{"compound": "Sc17Ti4Ta4C21", "space_group": "P-1", "method": "DFT-r2SCAN", "N(EF) [per eV per atom]": 0.213}
{"compound": "Nb8O9N7", "space_group": "#1", "method": "DFT-r2SCAN", "N(EF) [per eV per atom]": 0.29}
{"compound": "Cs4B5C25", "space_group": "#38", "method": "DFT-r2SCAN", "N(EF) [per eV per atom]": 0.13}
{"compound": "Sc3Zr2Bi3", "space_group": "#193", "method": "r2SCAN+rVV10", "N(EF) [per eV per atom]": 0.45}
{"compound": "Ni15Zn12Al2As2", "space_group": "#166", "method": "DFT-r2SCAN", "N(EF) [per eV per atom]": 0.439}